Simulation summary

Calculations on CaPbCu2As2F2 [Imma] with PET-MAD-S 1.6 (machine-learned potential) yield a transverse speed of sound in a polycrystal of 1.706 km/s and an elastic Debye temperature of 220.1 K. With Stillinger-Weber (force field), we obtain for ordered Hg0.2Zn0.3Cd0.5S0.4Se0.6 [Cm] a transverse speed of sound in a polycrystal of 2.262 km/s and an elastic Debye temperature of 257.1 K. With PET-OMat-S+D3(BJ) (machine-learned potential), we obtain for PtI2Br [C2/c] a transverse speed of sound in a polycrystal of 1.306 km/s and an elastic Debye temperature of 138.2 K. With SevenNet-0 (machine-learned potential), we obtain for ordered AgGaSe0.75S1.25 [P1] a transverse speed of sound in a polycrystal of 1.797 km/s and an elastic Debye temperature of 210.2 K. Calculations on BaCaCdPAs [Cmc2_1] with DFT-PBEsol yield a transverse speed of sound in a polycrystal of 2.429 km/s and an elastic Debye temperature of 268.5 K. Calculations on HfScNi2Al10 [I4/mmm] with PET-OMat-S (machine-learned potential) yield a transverse speed of sound in a polycrystal of 3.712 km/s and an elastic Debye temperature of 484.3 K. With MACE-MPA-0 (machine-learned potential), we obtain for ordered Rb0.5K0.5Ba2BiO5 [C2/m] a transverse speed of sound in a polycrystal of 2.242 km/s and an elastic Debye temperature of 275.1 K. Calculations on Ba2AuCu [Amm2] with DFT-PBEsol yield a transverse speed of sound in a polycrystal of 1.335 km/s and an elastic Debye temperature of 140.7 K.